Calculated properties

crystal & symmetry & case & theory & result & measured \\
\hline
CaCu2In & Pmma & (001) surface & r2SCAN meta-GGA & r2SCAN molecular adsorption energy of CH4 -0.11 eV & - \\
wurtzite-stannite MgCu2SiS4 & - & - & an optimally tuned hybrid with spin-orbit coupling & calculated band gap E_g 3.5 eV & band gap = 3.2 eV (orthorhombic) \\
TmNiGe3 & Cmmm & (111) surface, no spin & r2SCAN meta-GGA & surface energy per unit area 1.2 J/m^2 & - \\
SrPd6HgBi4 & P-1 & - & r2SCAN meta-GGA & compression modulus 73 GPa & - \\
Au9Ge2O8(NO3) & P1 & (01-1) surface & r2SCAN meta-GGA & surface energy per unit area 0.3 J/m^2 & - \\
SnLaGe & Cmcm, No. 63 & - & r2SCAN meta-GGA & density ρ 6.64 g/cm3; cohesive energy 4.43 eV per atom; N(E_F) 0.464 per eV per atom & - \\
Al2CaGe2 & P-3m1, No. 164 & - & r2SCAN meta-GGA & density ρ 3.70 g/cm3; E_hull (compound itself excluded from the hull) -119 meV/atom; cohesive energy 3.89 eV per atom; N(E_F) 0.05 per eV per atom & - \\
Ga2SiTe & I-42d, No. 122 & start: r²SCAN & GW (G0W0@r2SCAN) & calculated band gap E_g 1.5 eV & - \\